Relaxed structures from a DFT study of these cases:
- a 2-atom Ag cluster on bare rutile TiO2(110)
- a single Ag adatom on bare rutile TiO2(110)
- a 3-atom Ag cluster on bare rutile TiO2(110)
- a 4-atom Ag cluster on bare rutile TiO2(110)
- a 5-atom Ag cluster on bare rutile TiO2(110)
- a 6-atom Ag cluster on bare rutile TiO2(110)

They can include metastable forms and reference structures, such as a clean host or a free molecule. Learned potentials proposed many of the starting structures, and made any amorphous part.

A slab (Ag3H12O78Ti36, net moment 0.2 μB), relaxed in rev-vdW-DF2 with the first 54 atoms held:
129
Lattice="10.9719 0 0 3.3121 10.4601 0 0 0 28.6" pbc="T T F"
H 0.693 0.504 2
H 3.074 2.247 2
H 5.455 3.991 2
H 7.836 5.734 2
H 10.216 7.477 2
H 12.597 9.221 2
H 6.2 1.511 2.433
O 2.484 1.582 2.391
O 4.865 3.325 2.391
H 8.581 3.255 2.433
H 10.962 4.998 2.433
O 7.245 5.068 2.391
H 2.371 6.741 2.433
O 9.626 6.812 2.391
H 4.751 8.485 2.433
O 12.007 8.555 2.391
H 7.132 10.228 2.433
O 3.415 10.298 2.391
O 6.676 0.872 3.001
O 9.057 2.615 3.001
O 11.438 4.358 3.001
O 2.846 6.102 3.001
O 5.227 7.845 3.001
O 7.608 9.588 3.001
Ti 0 0 4.27
Ti 5.486 0 4.27
O 9.032 0.152 4.27
O 4.321 1.591 4.27
Ti 2.381 1.743 4.27
Ti 7.867 1.743 4.27
O 11.413 1.895 4.27
O 6.701 3.335 4.27
Ti 4.761 3.487 4.27
Ti 10.247 3.487 4.27
O 2.821 3.639 4.27
O 9.082 5.078 4.27
Ti 1.656 5.23 4.27
Ti 7.142 5.23 4.27
O 5.202 5.382 4.27
O 11.463 6.822 4.27
Ti 4.037 6.973 4.27
Ti 9.523 6.973 4.27
O 7.583 7.125 4.27
O 2.871 8.565 4.27
Ti 6.417 8.717 4.27
Ti 11.903 8.717 4.27
O 9.964 8.869 4.27
O 5.252 10.308 4.27
O 6.676 0.872 5.538
O 9.057 2.615 5.538
O 11.438 4.358 5.538
O 2.846 6.102 5.538
O 5.227 7.845 5.538
O 7.608 9.588 5.538
O 2.4 1.73 6.316
O 4.782 3.472 6.313
O 7.174 5.221 6.319
O 9.547 6.958 6.327
O 11.925 8.701 6.326
O 3.328 10.443 6.321
Ti 1.212 0.858 7.484
Ti 3.593 2.597 7.483
Ti 5.979 4.342 7.471
Ti 8.359 6.089 7.494
Ti 10.738 7.829 7.492
Ti 13.116 9.574 7.49
O 8.648 0.693 7.582
O 4.741 1.032 7.6
O 11.02 2.436 7.587
O 7.121 2.771 7.595
O 2.432 4.178 7.588
O 9.499 4.515 7.598
O 4.817 5.925 7.575
O 11.882 6.26 7.593
O 7.195 7.663 7.576
O 3.292 8.003 7.593
O 9.577 9.407 7.57
O 5.672 9.746 7.587
Ti 6.7 0.853 7.7
Ti 9.075 2.601 7.713
Ti 11.453 4.344 7.707
Ti 2.866 6.086 7.691
Ti 5.244 7.83 7.684
Ti 7.627 9.572 7.681
O 2.378 1.728 8.868
O 4.79 3.498 8.854
O 7.163 5.22 8.889
O 9.54 6.968 8.9
O 11.916 8.71 8.9
O 3.325 10.447 8.888
O 6.722 0.825 9.59
O 9.065 2.6 9.607
O 11.434 4.362 9.594
O 2.858 6.103 9.585
O 5.252 7.836 9.586
O 7.646 9.55 9.573
Ti 4.776 3.484 10.643
Ti 2.407 1.734 10.669
Ti 7.165 5.21 10.681
Ti 9.538 6.954 10.694
Ti 11.926 8.711 10.694
Ti 3.323 10.451 10.68
O 4.327 1.604 10.866
O 2.873 3.605 10.933
O 11.446 1.84 11.006
O 6.692 3.364 11.031
O 5.258 5.342 11.014
Ti 12.634 5.256 11.02
O 7.632 7.075 11.046
O 2.855 8.584 11.04
Ti 6.417 8.66 11.017
O 5.232 10.324 11.034
Ti 8.826 10.411 10.997
O 9.061 0.101 11.065
Ti 7.896 1.74 11.067
Ti 10.277 3.469 11.082
O 9.09 5.105 11.06
O 11.451 6.845 11.061
Ti 4.049 6.952 11.067
O 10.006 8.821 11.069
O 7.587 9.62 12.147
O 6.601 0.941 12.177
O 9.074 2.602 12.167
O 11.549 4.269 12.183
O 2.877 6.045 12.154
O 5.244 7.841 12.151
Ag 2.955 0.525 13.513
Ag 5.069 2.155 13.537
Ag 2.496 3.176 13.513

A slab (Ag3H12O78Ti36), relaxed in PBEsol with the first 54 atoms held:
129
Lattice="10.9719 0 0 3.3121 10.4601 0 0 0 28.6" pbc="T T F"
H 0.693 0.504 2
H 3.074 2.247 2
H 5.455 3.991 2
H 7.836 5.734 2
H 10.216 7.477 2
H 12.597 9.221 2
H 6.2 1.511 2.433
O 2.484 1.582 2.391
O 4.865 3.325 2.391
H 8.581 3.255 2.433
H 10.962 4.998 2.433
O 7.245 5.068 2.391
H 2.371 6.741 2.433
O 9.626 6.812 2.391
H 4.751 8.485 2.433
O 12.007 8.555 2.391
H 7.132 10.228 2.433
O 3.415 10.298 2.391
O 6.676 0.872 3.001
O 9.057 2.615 3.001
O 11.438 4.358 3.001
O 2.846 6.102 3.001
O 5.227 7.845 3.001
O 7.608 9.588 3.001
Ti 0 0 4.27
Ti 5.486 0 4.27
O 9.032 0.152 4.27
O 4.321 1.591 4.27
Ti 2.381 1.743 4.27
Ti 7.867 1.743 4.27
O 11.413 1.895 4.27
O 6.701 3.335 4.27
Ti 4.761 3.487 4.27
Ti 10.247 3.487 4.27
O 2.821 3.639 4.27
O 9.082 5.078 4.27
Ti 1.656 5.23 4.27
Ti 7.142 5.23 4.27
O 5.202 5.382 4.27
O 11.463 6.822 4.27
Ti 4.037 6.973 4.27
Ti 9.523 6.973 4.27
O 7.583 7.125 4.27
O 2.871 8.565 4.27
Ti 6.417 8.717 4.27
Ti 11.903 8.717 4.27
O 9.964 8.869 4.27
O 5.252 10.308 4.27
O 6.676 0.872 5.538
O 9.057 2.615 5.538
O 11.438 4.358 5.538
O 2.846 6.102 5.538
O 5.227 7.845 5.538
O 7.608 9.588 5.538
O 2.399 1.729 6.309
O 4.782 3.474 6.306
O 7.166 5.22 6.309
O 9.543 6.961 6.313
O 11.924 8.705 6.314
O 3.333 10.448 6.313
Ti 1.219 0.852 7.467
Ti 3.6 2.595 7.462
Ti 5.979 4.337 7.462
Ti 8.36 6.081 7.467
Ti 10.741 7.825 7.468
Ti 13.122 9.569 7.468
O 8.648 0.694 7.552
O 4.739 1.028 7.567
O 11.024 2.436 7.559
Ti 9.077 2.596 7.647
O 7.122 2.773 7.567
O 2.432 4.178 7.556
Ti 11.46 4.34 7.648
O 9.503 4.516 7.57
O 4.816 5.924 7.556
O 11.879 6.258 7.564
O 7.195 7.667 7.558
Ti 5.248 7.825 7.648
O 3.294 8.006 7.564
O 9.573 9.406 7.552
Ti 7.63 9.57 7.648
O 5.672 9.745 7.57
Ti 6.699 0.851 7.672
Ti 2.866 6.085 7.672
O 2.394 1.734 8.848
O 4.778 3.479 8.838
O 7.161 5.224 8.848
O 9.542 6.967 8.86
O 11.92 8.709 8.859
O 3.326 10.45 8.86
O 6.709 0.838 9.536
O 9.069 2.593 9.543
O 11.463 4.351 9.543
O 2.85 6.107 9.536
O 5.236 7.827 9.543
O 7.635 9.578 9.543
Ti 2.397 1.731 10.631
Ti 4.78 3.475 10.629
Ti 7.162 5.221 10.631
Ti 9.534 6.958 10.644
Ti 11.921 8.706 10.644
Ti 3.336 10.454 10.644
O 9.073 0.097 11.002
O 4.306 1.613 10.957
Ti 7.928 1.729 10.967
O 11.455 1.841 10.981
O 6.698 3.364 10.957
Ti 10.267 3.476 10.997
O 2.863 3.585 10.961
O 9.077 5.109 10.977
Ti 12.606 5.223 10.967
O 5.254 5.336 10.961
O 11.459 6.852 10.998
Ti 4.066 7.004 10.967
O 7.635 7.078 10.982
O 2.856 8.587 10.998
Ti 6.437 8.706 10.997
O 10.016 8.822 11.002
O 5.237 10.331 10.977
Ti 8.809 10.409 10.967
O 6.652 0.919 12.098
O 9.067 2.606 12.073
O 11.465 4.345 12.073
O 2.908 6.031 12.098
O 5.245 7.825 12.073
O 7.627 9.585 12.073
Ag 5.593 2.37 13.342
Ag 3.973 4.582 13.34
Ag 4.788 3.482 15.54

A slab (Ag3H12O78Ti36), relaxed in rev-vdW-DF2 with the first 54 atoms held:
129
Lattice="10.9719 0 0 3.3121 10.4601 0 0 0 28.6" pbc="T T F"
H 0.693 0.504 2
H 3.074 2.247 2
H 5.455 3.991 2
H 7.836 5.734 2
H 10.216 7.477 2
H 12.597 9.221 2
H 6.2 1.511 2.433
O 2.484 1.582 2.391
O 4.865 3.325 2.391
H 8.581 3.255 2.433
H 10.962 4.998 2.433
O 7.245 5.068 2.391
H 2.371 6.741 2.433
O 9.626 6.812 2.391
H 4.751 8.485 2.433
O 12.007 8.555 2.391
H 7.132 10.228 2.433
O 3.415 10.298 2.391
O 6.676 0.872 3.001
O 9.057 2.615 3.001
O 11.438 4.358 3.001
O 2.846 6.102 3.001
O 5.227 7.845 3.001
O 7.608 9.588 3.001
Ti 0 0 4.27
Ti 5.486 0 4.27
O 9.032 0.152 4.27
O 4.321 1.591 4.27
Ti 2.381 1.743 4.27
Ti 7.867 1.743 4.27
O 11.413 1.895 4.27
O 6.701 3.335 4.27
Ti 4.761 3.487 4.27
Ti 10.247 3.487 4.27
O 2.821 3.639 4.27
O 9.082 5.078 4.27
Ti 1.656 5.23 4.27
Ti 7.142 5.23 4.27
O 5.202 5.382 4.27
O 11.463 6.822 4.27
Ti 4.037 6.973 4.27
Ti 9.523 6.973 4.27
O 7.583 7.125 4.27
O 2.871 8.565 4.27
Ti 6.417 8.717 4.27
Ti 11.903 8.717 4.27
O 9.964 8.869 4.27
O 5.252 10.308 4.27
O 6.676 0.872 5.538
O 9.057 2.615 5.538
O 11.438 4.358 5.538
O 2.846 6.102 5.538
O 5.227 7.845 5.538
O 7.608 9.588 5.538
O 2.398 1.726 6.32
O 4.783 3.473 6.316
O 7.169 5.22 6.32
O 9.545 6.96 6.325
O 11.925 8.703 6.326
O 3.334 10.446 6.325
Ti 1.208 0.861 7.491
Ti 3.59 2.604 7.479
Ti 5.973 4.349 7.479
Ti 8.353 6.094 7.491
Ti 10.733 7.835 7.49
Ti 13.113 9.578 7.49
O 8.648 0.693 7.577
O 4.738 1.029 7.593
O 11.024 2.435 7.582
O 7.122 2.775 7.593
O 2.433 4.177 7.577
O 9.503 4.517 7.597
O 4.816 5.923 7.577
O 11.879 6.258 7.591
O 7.196 7.667 7.582
O 3.293 8.006 7.591
O 9.574 9.406 7.577
O 5.671 9.745 7.597
Ti 6.694 0.858 7.707
Ti 9.071 2.604 7.687
Ti 11.454 4.347 7.687
Ti 2.862 6.091 7.706
Ti 5.242 7.833 7.687
Ti 7.624 9.579 7.687
O 2.394 1.736 8.883
O 4.776 3.481 8.869
O 7.159 5.225 8.883
O 9.541 6.969 8.895
O 11.918 8.71 8.893
O 3.325 10.452 8.895
O 6.708 0.838 9.579
O 9.072 2.592 9.589
O 11.464 4.347 9.589
O 2.855 6.1 9.58
O 5.241 7.824 9.589
O 7.635 9.575 9.589
Ti 2.396 1.729 10.675
Ti 4.78 3.474 10.662
Ti 7.163 5.22 10.675
Ti 9.537 6.959 10.689
Ti 11.922 8.705 10.688
Ti 3.334 10.451 10.689
O 4.311 1.612 11.006
Ti 7.923 1.731 11.028
O 11.455 1.842 11.035
O 6.697 3.359 11.006
O 2.866 3.587 11.016
O 9.079 5.104 11.027
Ti 12.612 5.218 11.029
O 5.251 5.333 11.016
O 11.462 6.848 11.045
Ti 4.067 6.995 11.028
O 7.633 7.078 11.035
O 2.859 8.583 11.045
O 5.241 10.328 11.027
Ti 8.807 10.414 11.028
O 9.072 0.099 11.053
Ti 10.268 3.474 11.063
Ti 6.437 8.704 11.063
O 10.015 8.823 11.053
O 9.064 2.606 12.148
O 11.468 4.344 12.149
O 5.244 7.821 12.148
O 7.627 9.588 12.149
O 6.653 0.916 12.171
O 2.906 6.033 12.172
Ag 5.609 2.349 13.501
Ag 3.961 4.6 13.498
Ag 4.785 3.478 15.725

A slab (Ag4H12O78Ti36, net moment 1.9 μB), relaxed in r2SCAN+rVV10 with the first 54 atoms held:
130
Lattice="10.9719 0 0 3.3121 10.4601 0 0 0 28.6" pbc="T T F"
H 0.693 0.504 2
H 3.074 2.247 2
H 5.455 3.991 2
H 7.836 5.734 2
H 10.216 7.477 2
H 12.597 9.221 2
H 6.2 1.511 2.433
O 2.484 1.582 2.391
O 4.865 3.325 2.391
H 8.581 3.255 2.433
H 10.962 4.998 2.433
O 7.245 5.068 2.391
H 2.371 6.741 2.433
O 9.626 6.812 2.391
H 4.751 8.485 2.433
O 12.007 8.555 2.391
H 7.132 10.228 2.433
O 3.415 10.298 2.391
O 6.676 0.872 3.001
O 9.057 2.615 3.001
O 11.438 4.358 3.001
O 2.846 6.102 3.001
O 5.227 7.845 3.001
O 7.608 9.588 3.001
Ti 0 0 4.27
Ti 5.486 0 4.27
O 9.032 0.152 4.27
O 4.321 1.591 4.27
Ti 2.381 1.743 4.27
Ti 7.867 1.743 4.27
O 11.413 1.895 4.27
O 6.701 3.335 4.27
Ti 4.761 3.487 4.27
Ti 10.247 3.487 4.27
O 2.821 3.639 4.27
O 9.082 5.078 4.27
Ti 1.656 5.23 4.27
Ti 7.142 5.23 4.27
O 5.202 5.382 4.27
O 11.463 6.822 4.27
Ti 4.037 6.973 4.27
Ti 9.523 6.973 4.27
O 7.583 7.125 4.27
O 2.871 8.565 4.27
Ti 6.417 8.717 4.27
Ti 11.903 8.717 4.27
O 9.964 8.869 4.27
O 5.252 10.308 4.27
O 6.676 0.872 5.538
O 9.057 2.615 5.538
O 11.438 4.358 5.538
O 2.846 6.102 5.538
O 5.227 7.845 5.538
O 7.608 9.588 5.538
O 2.396 1.731 6.302
O 4.781 3.477 6.297
O 7.163 5.217 6.297
O 9.549 6.961 6.302
O 11.925 8.705 6.307
O 3.331 10.447 6.307
Ti 1.22 0.861 7.457
Ti 3.6 2.614 7.468
Ti 5.975 4.345 7.468
Ti 8.348 6.079 7.468
O 7.189 7.677 7.55
Ti 10.731 7.827 7.458
Ti 13.115 9.577 7.467
O 8.64 0.696 7.552
Ti 6.693 0.86 7.649
O 4.743 1.021 7.566
O 11.021 2.443 7.562
O 7.127 2.766 7.577
O 2.426 4.192 7.567
O 9.507 4.506 7.58
O 4.805 5.932 7.563
O 11.883 6.255 7.573
Ti 5.245 7.83 7.649
O 3.293 8.002 7.564
O 9.57 9.413 7.551
Ti 7.627 9.575 7.635
O 5.675 9.745 7.564
Ti 9.081 2.597 7.663
Ti 11.455 4.344 7.685
Ti 2.859 6.094 7.662
O 4.765 3.468 8.832
O 7.167 5.237 8.832
O 2.386 1.736 8.851
O 9.546 6.968 8.851
O 11.922 8.709 8.863
O 3.322 10.455 8.863
O 6.71 0.835 9.544
O 5.232 7.853 9.544
O 7.627 9.573 9.546
O 9.097 2.563 9.561
O 11.458 4.342 9.572
O 2.845 6.121 9.561
Ti 0.009 0.001 10.645
Ti 2.388 1.749 10.634
Ti 4.784 3.458 10.636
Ti 7.153 5.236 10.637
Ti 9.548 6.946 10.634
Ti 11.927 8.694 10.645
Ti 7.897 1.71 10.94
O 6.698 3.349 10.851
O 9.088 5.112 10.945
O 5.24 5.343 10.856
Ti 4.039 6.982 10.941
O 9.074 0.101 11.011
O 4.29 1.595 10.95
O 11.438 1.841 11.012
Ti 10.266 3.48 11.023
O 2.851 3.58 10.952
Ti 1.67 5.213 11.021
O 11.473 6.851 11.007
O 7.649 7.096 10.959
O 2.864 8.591 11.004
Ti 6.425 8.756 10.961
O 10.021 8.817 10.991
O 5.229 10.334 10.982
Ti 8.822 10.396 10.962
O 6.661 0.888 12.091
O 8.978 2.683 12.117
O 11.454 4.348 12.104
O 2.958 6.011 12.118
O 5.275 7.805 12.091
O 7.624 9.577 12.081
Ag 5.332 2.182 13.424
Ag 7.384 3.987 13.439
Ag 4.552 4.705 13.44
Ag 6.604 6.509 13.425

A slab (Ag4H12O78Ti36), relaxed in r2SCAN+rVV10 with the first 54 atoms held:
130
Lattice="10.9719 0 0 3.3121 10.4601 0 0 0 28.6" pbc="T T F"
H 0.693 0.504 2
H 3.074 2.247 2
H 5.455 3.991 2
H 7.836 5.734 2
H 10.216 7.477 2
H 12.597 9.221 2
H 6.2 1.511 2.433
O 2.484 1.582 2.391
O 4.865 3.325 2.391
H 8.581 3.255 2.433
H 10.962 4.998 2.433
O 7.245 5.068 2.391
H 2.371 6.741 2.433
O 9.626 6.812 2.391
H 4.751 8.485 2.433
O 12.007 8.555 2.391
H 7.132 10.228 2.433
O 3.415 10.298 2.391
O 6.676 0.872 3.001
O 9.057 2.615 3.001
O 11.438 4.358 3.001
O 2.846 6.102 3.001
O 5.227 7.845 3.001
O 7.608 9.588 3.001
Ti 0 0 4.27
Ti 5.486 0 4.27
O 9.032 0.152 4.27
O 4.321 1.591 4.27
Ti 2.381 1.743 4.27
Ti 7.867 1.743 4.27
O 11.413 1.895 4.27
O 6.701 3.335 4.27
Ti 4.761 3.487 4.27
Ti 10.247 3.487 4.27
O 2.821 3.639 4.27
O 9.082 5.078 4.27
Ti 1.656 5.23 4.27
Ti 7.142 5.23 4.27
O 5.202 5.382 4.27
O 11.463 6.822 4.27
Ti 4.037 6.973 4.27
Ti 9.523 6.973 4.27
O 7.583 7.125 4.27
O 2.871 8.565 4.27
Ti 6.417 8.717 4.27
Ti 11.903 8.717 4.27
O 9.964 8.869 4.27
O 5.252 10.308 4.27
O 6.676 0.872 5.538
O 9.057 2.615 5.538
O 11.438 4.358 5.538
O 2.846 6.102 5.538
O 5.227 7.845 5.538
O 7.608 9.588 5.538
O 2.397 1.727 6.301
O 4.781 3.478 6.302
O 7.161 5.223 6.305
O 9.538 6.966 6.305
O 11.918 8.71 6.301
O 3.335 10.457 6.301
Ti 5.985 4.303 7.449
Ti 1.242 0.819 7.491
Ti 3.587 2.563 7.471
O 2.43 4.189 7.548
O 4.806 5.928 7.549
Ti 8.378 6.057 7.464
Ti 10.772 7.809 7.45
Ti 13.151 9.573 7.469
O 8.637 0.703 7.564
O 4.742 1.025 7.577
O 11.014 2.449 7.56
O 7.119 2.773 7.567
Ti 11.473 4.318 7.65
O 9.501 4.519 7.563
Ti 2.881 6.078 7.632
O 11.882 6.263 7.559
O 7.19 7.671 7.551
Ti 5.264 7.805 7.65
O 3.289 8 7.561
O 9.571 9.42 7.558
O 5.676 9.743 7.573
Ti 6.701 0.84 7.677
Ti 9.091 2.581 7.666
Ti 7.651 9.548 7.667
O 2.398 1.75 8.83
O 4.789 3.484 8.842
O 11.901 8.71 8.842
O 3.32 10.446 8.831
O 7.161 5.225 8.852
O 9.529 6.969 8.852
O 9.055 2.631 9.542
O 11.45 4.365 9.524
O 2.866 6.085 9.527
O 5.258 7.806 9.525
O 7.651 9.537 9.545
O 6.698 0.856 9.555
Ti 4.795 3.452 10.628
Ti 7.171 5.21 10.636
Ti 9.522 6.973 10.636
Ti 11.898 8.732 10.628
Ti 2.384 1.78 10.664
Ti 3.338 10.4 10.664
O 9.058 0.093 10.944
O 4.327 1.625 10.934
O 11.446 1.858 10.86
Ti 10.254 3.482 10.946
O 2.891 3.619 10.935
O 2.834 8.559 10.925
Ti 6.434 8.692 10.946
O 5.252 10.32 10.854
Ti 7.878 1.721 11.014
O 6.714 3.364 10.996
O 9.076 5.104 10.994
O 5.261 5.329 10.986
Ti 12.62 5.281 10.953
O 11.435 6.85 10.976
Ti 4.067 6.894 10.956
O 7.62 7.075 11.006
O 9.984 8.815 11.005
Ti 8.808 10.454 11.017
O 6.689 0.861 12.092
O 9.157 2.534 12.105
O 11.482 4.325 12.075
O 2.859 6.09 12.068
O 5.209 7.855 12.075
O 7.535 9.648 12.106
Ag 2.579 0.497 13.439
Ag 10.801 1.221 13.438
Ag 1.903 3.035 13.424
Ag 3.818 9.143 13.426

A slab (Ag4H12O78Ti36, net moment 1.9 μB), relaxed in r2SCAN+rVV10 with the first 54 atoms held:
130
Lattice="10.9719 0 0 3.3121 10.4601 0 0 0 28.6" pbc="T T F"
H 0.693 0.504 2
H 3.074 2.247 2
H 5.455 3.991 2
H 7.836 5.734 2
H 10.216 7.477 2
H 12.597 9.221 2
H 6.2 1.511 2.433
O 2.484 1.582 2.391
O 4.865 3.325 2.391
H 8.581 3.255 2.433
H 10.962 4.998 2.433
O 7.245 5.068 2.391
H 2.371 6.741 2.433
O 9.626 6.812 2.391
H 4.751 8.485 2.433
O 12.007 8.555 2.391
H 7.132 10.228 2.433
O 3.415 10.298 2.391
O 6.676 0.872 3.001
O 9.057 2.615 3.001
O 11.438 4.358 3.001
O 2.846 6.102 3.001
O 5.227 7.845 3.001
O 7.608 9.588 3.001
Ti 0 0 4.27
Ti 5.486 0 4.27
O 9.032 0.152 4.27
O 4.321 1.591 4.27
Ti 2.381 1.743 4.27
Ti 7.867 1.743 4.27
O 11.413 1.895 4.27
O 6.701 3.335 4.27
Ti 4.761 3.487 4.27
Ti 10.247 3.487 4.27
O 2.821 3.639 4.27
O 9.082 5.078 4.27
Ti 1.656 5.23 4.27
Ti 7.142 5.23 4.27
O 5.202 5.382 4.27
O 11.463 6.822 4.27
Ti 4.037 6.973 4.27
Ti 9.523 6.973 4.27
O 7.583 7.125 4.27
O 2.871 8.565 4.27
Ti 6.417 8.717 4.27
Ti 11.903 8.717 4.27
O 9.964 8.869 4.27
O 5.252 10.308 4.27
O 6.676 0.872 5.538
O 9.057 2.615 5.538
O 11.438 4.358 5.538
O 2.846 6.102 5.538
O 5.227 7.845 5.538
O 7.608 9.588 5.538
O 2.399 1.734 6.304
O 4.781 3.478 6.305
O 7.162 5.221 6.307
O 9.545 6.96 6.307
O 11.924 8.701 6.304
O 3.333 10.446 6.299
Ti 1.206 0.854 7.472
Ti 3.59 2.595 7.455
Ti 5.972 4.348 7.464
Ti 8.361 6.09 7.461
Ti 10.742 7.836 7.47
Ti 13.12 9.578 7.464
O 8.639 0.701 7.56
Ti 6.693 0.859 7.647
O 4.741 1.027 7.565
O 11.014 2.444 7.566
O 7.12 2.771 7.559
O 2.426 4.186 7.565
O 9.502 4.514 7.57
O 4.809 5.928 7.557
O 11.885 6.251 7.578
O 7.194 7.674 7.556
O 3.294 7.997 7.574
O 9.568 9.418 7.556
Ti 7.623 9.571 7.637
O 5.679 9.742 7.566
Ti 9.072 2.606 7.65
Ti 11.458 4.344 7.677
Ti 2.862 6.086 7.666
Ti 5.242 7.831 7.67
O 2.396 1.737 8.847
O 3.335 10.451 8.841
O 4.777 3.484 8.858
O 7.156 5.225 8.859
O 9.537 6.97 8.86
O 11.911 8.704 8.851
O 6.69 0.872 9.54
O 5.264 7.82 9.547
O 7.631 9.571 9.547
O 9.045 2.622 9.551
O 11.445 4.341 9.562
O 2.875 6.082 9.558
Ti 0.01 0.002 10.644
Ti 2.39 1.738 10.631
Ti 4.767 3.488 10.638
Ti 7.159 5.221 10.64
Ti 9.552 6.966 10.645
Ti 11.931 8.695 10.64
O 9.062 0.105 10.907
Ti 7.863 1.766 10.92
O 2.859 8.586 10.937
Ti 5.46 0 10.966
O 4.313 1.627 10.971
O 11.463 1.856 10.95
O 6.691 3.365 10.989
Ti 10.272 3.508 11
O 2.87 3.593 10.986
O 9.064 5.099 10.999
Ti 1.677 5.22 11.019
O 5.254 5.338 10.995
O 11.445 6.836 10.975
Ti 4.043 6.944 10.984
O 7.628 7.072 10.993
Ti 6.47 8.683 10.965
O 10.004 8.812 11
O 5.253 10.345 10.97
O 6.691 0.86 12.079
O 9.107 2.529 12.108
O 11.453 4.335 12.097
O 2.863 6.109 12.092
O 5.229 7.877 12.102
O 7.619 9.586 12.079
Ag 4.324 9.551 13.35
Ag 10.021 0.931 13.449
Ag 10.896 9.894 13.517
Ag 13.047 9.016 14.705

A slab (Ag4H12O78Ti36, net moment 1.5 μB), relaxed in r2SCAN+rVV10 with the first 54 atoms held:
130
Lattice="10.9719 0 0 3.3121 10.4601 0 0 0 28.6" pbc="T T F"
H 0.693 0.504 2
H 3.074 2.247 2
H 5.455 3.991 2
H 7.836 5.734 2
H 10.216 7.477 2
H 12.597 9.221 2
H 6.2 1.511 2.433
O 2.484 1.582 2.391
O 4.865 3.325 2.391
H 8.581 3.255 2.433
H 10.962 4.998 2.433
O 7.245 5.068 2.391
H 2.371 6.741 2.433
O 9.626 6.812 2.391
H 4.751 8.485 2.433
O 12.007 8.555 2.391
H 7.132 10.228 2.433
O 3.415 10.298 2.391
O 6.676 0.872 3.001
O 9.057 2.615 3.001
O 11.438 4.358 3.001
O 2.846 6.102 3.001
O 5.227 7.845 3.001
O 7.608 9.588 3.001
Ti 0 0 4.27
Ti 5.486 0 4.27
O 9.032 0.152 4.27
O 4.321 1.591 4.27
Ti 2.381 1.743 4.27
Ti 7.867 1.743 4.27
O 11.413 1.895 4.27
O 6.701 3.335 4.27
Ti 4.761 3.487 4.27
Ti 10.247 3.487 4.27
O 2.821 3.639 4.27
O 9.082 5.078 4.27
Ti 1.656 5.23 4.27
Ti 7.142 5.23 4.27
O 5.202 5.382 4.27
O 11.463 6.822 4.27
Ti 4.037 6.973 4.27
Ti 9.523 6.973 4.27
O 7.583 7.125 4.27
O 2.871 8.565 4.27
Ti 6.417 8.717 4.27
Ti 11.903 8.717 4.27
O 9.964 8.869 4.27
O 5.252 10.308 4.27
O 6.676 0.872 5.538
O 9.057 2.615 5.538
O 11.438 4.358 5.538
O 2.846 6.102 5.538
O 5.227 7.845 5.538
O 7.608 9.588 5.538
O 2.396 1.732 6.306
O 4.781 3.477 6.301
O 7.162 5.216 6.301
O 9.546 6.961 6.306
O 11.925 8.705 6.31
O 3.33 10.449 6.31
O 8.643 0.691 7.549
Ti 1.219 0.861 7.459
Ti 3.599 2.614 7.468
Ti 5.974 4.345 7.471
Ti 8.347 6.079 7.469
O 7.194 7.67 7.55
Ti 10.73 7.828 7.459
O 9.573 9.408 7.549
Ti 13.115 9.577 7.469
Ti 6.692 0.861 7.644
O 4.738 1.028 7.562
O 11.025 2.438 7.558
O 7.123 2.773 7.573
O 2.431 4.185 7.564
O 9.502 4.513 7.577
O 4.809 5.926 7.56
O 11.879 6.26 7.569
Ti 5.245 7.831 7.644
O 3.289 8.007 7.561
Ti 7.626 9.576 7.628
O 5.671 9.751 7.561
Ti 9.08 2.598 7.657
Ti 11.454 4.345 7.678
Ti 2.858 6.094 7.656
O 2.385 1.737 8.848
O 4.766 3.471 8.83
O 7.165 5.235 8.83
O 9.545 6.968 8.848
O 11.921 8.71 8.861
O 3.322 10.455 8.861
O 6.709 0.835 9.536
O 5.232 7.854 9.536
O 7.626 9.574 9.538
O 9.095 2.566 9.553
O 11.457 4.344 9.564
O 2.844 6.122 9.553
Ti 0.009 0.001 10.644
Ti 2.387 1.748 10.633
Ti 4.782 3.459 10.638
Ti 7.153 5.236 10.638
Ti 9.549 6.948 10.633
Ti 11.926 8.695 10.644
O 6.697 3.348 10.848
O 4.29 1.595 10.945
Ti 7.897 1.711 10.936
O 2.85 3.581 10.95
O 9.088 5.112 10.943
O 5.239 5.345 10.854
Ti 4.038 6.982 10.937
O 9.072 0.103 11.008
O 11.436 1.843 11.01
Ti 10.265 3.481 11.017
Ti 1.669 5.213 11.016
O 11.473 6.851 11.004
O 7.647 7.098 10.953
O 2.865 8.59 11.002
Ti 6.425 8.755 10.955
O 10.019 8.819 10.986
O 5.229 10.334 10.979
Ti 8.821 10.398 10.956
O 6.659 0.89 12.086
O 8.977 2.684 12.113
O 11.453 4.348 12.099
O 2.957 6.011 12.113
O 5.275 7.805 12.086
O 7.623 9.578 12.075
Ag 5.331 2.18 13.422
Ag 7.38 3.987 13.437
Ag 4.555 4.706 13.438
Ag 6.603 6.513 13.422
